Calculated properties

Compound  Theory  Shortest bond from adsorbate C to surface Al [Å]  Longest C-H bond length within the adsorbate [Å]  Longest C-C bond length within the adsorbate [Å]
CH2C(CH)CH2 on Al-terminated Ni2Al3(10-11)  rev-vdW-DF2  2.04  1.10  1.49